Computed values

| formula | symmetry | case | functional | remark | activation barrier for 3D migration neglecting zero-point vibrational energy [eV] | activation barrier for 3D migration including zero-point vibrational energy [eV] |
|---|---|---|---|---|---|---|
| Mo2C | Pbcn | O migration by the interstitial mechanism | DFT-r2SCAN | not checked against measurements; the lowest interstitial has a host atom off its site, which may take a high barrier to reach; in the undisturbed crystal it would dissolve less, bind to vacancies more strongly and perhaps move faster; reaching this path from the most stable site may cost more | 2.05 | 2.00 |